Within r2SCAN molecular dynamics, one impact of a neutral 25 eV Ar atom on amorphous SiO2 with 4.1 Si-CH3 per nm² (incident along the normal, aimed at a point 0.1 Å from the highest Si atom, on a line that passes 1.28 Å from H 1.7 Å above the top and 1.40 Å from C 0.8 Å above the top, slab at 0 K, depths below the host's highest atom, negative above it) (remark: the total energy wasn't well conserved; one trajectory, not a mean; a learned potential made the glass) is found to have a kinetic energy of the substrate at t = 535.2 fs of 5.46 eV.
Within r2SCAN molecular dynamics, one impact of a neutral 25 eV Ar atom on Si(111), with one Cl on each top Si atom (incident along the normal, on a line that passes 1.72 Å from Cl 2.1 Å above the top and 1.72 Å from Si at the top, slab at 0 K, depths below the host's highest atom, negative above it) (remark: one trajectory, not a mean) is found to have a kinetic energy of the substrate at t = 210.6 fs of 8.84 eV, a kinetic energy of the substrate at t = 252.2 fs of 9.29 eV and a kinetic energy of the substrate at t = 672.5 fs of 6.04 eV.
One impact of a neutral 35 eV Ar atom on rearranged configuration of F- and NH-bearing amorphous Si<sub>3</sub>N<sub>4</sub> (incident along the normal, aimed at a point 0.1 Å from the highest Si atom, on a line that passes 0.69 Å from F 0.6 Å above the top and 0.10 Å from Si 0.8 Å below the top, slab at 0 K, depths below the host's highest atom, negative above it) was studied in r2SCAN molecular dynamics (remark: the total energy wasn't well conserved; one trajectory, not a mean; a learned potential made the glass), where its kinetic energy of the substrate at t = 186.4 fs equals 8.89 eV and its kinetic energy of the substrate at t = 510.2 fs equals 6.65 eV.
Within r2SCAN molecular dynamics, one impact of a neutral 25 eV Xe atom on pristine W(110) (incident along the normal, on a line that passes 0.87 Å from W at the top and 0.84 Å from W 2.1 Å below the top, slab at 0 K, depths below the host's highest atom, negative above it) (remark: one trajectory, not a mean) is found to have a kinetic energy of the substrate at t = 1.3 fs of 0.00 eV, a kinetic energy of the substrate at t = 11.6 fs of 0.00 eV, a kinetic energy of the substrate at t = 22.3 fs of 0.00 eV, a kinetic energy of the substrate at t = 33 fs of 0.00 eV, a kinetic energy of the substrate at t = 44.1 fs of 0.09 eV and a kinetic energy of the substrate at t = 54.8 fs of 3.48 eV.